Calculated properties

PdIrGe (space group P6$_3$/mmc), at 4 GPa
functional: SCAN
density of states N(E) averaged over approximately E$_F$ ± 0.2 eV: 0.507 states/eV per atom